Simulation summary

At the DFT (r2SCAN) level, In at the fcc Cu Σ5 (310)[001] symmetric tilt GB (solute replacing Cu at 1.1 Å from the GB plane, coverage of 1 atom per 0.81 nm²) (remark: this method missed its lab check) shows a segregation energy from a substitutional site in bulk Cu (negative if bound) of -0.31 eV.